Calculated properties

compound & symmetry & method & remark & hull distance [meV atom⁻¹] & mass density [g cm⁻³] \\
\hline
SrTmAgSe3 & P21/m & r2SCAN+rVV10 & 4f levels left out & 1 & 6.58 \\